compound & system & method & remark & initial-state O 1s binding-energy shift (relative to its element's mean in the defect-free film) [eV] & initial-state O 1s binding-energy shift (relative to the same atom without the defect) [eV] \\
\hline
amorphous InGaZnO4 of low density (4.75 g/cm³) & O atom (bonded to 1 In, 1 Ga and 1 Zn; 3.88 Å from the defect) at an O vacancy (charge +2; the missing O was bonded to 2 In and 1 Ga; nearest metals In at 2.2 Å, Ga at 2.3 Å, Zn at 2.8 Å and In at 3.3 Å) & r²SCAN & not checked against measurements; a learned potential made the glass; includes a lasting rearrangement of the glass; without the cell's charged background, about 0.2 eV higher per unit of positive charge; with the core hole its sign may differ & -0.18 & -0.04 \\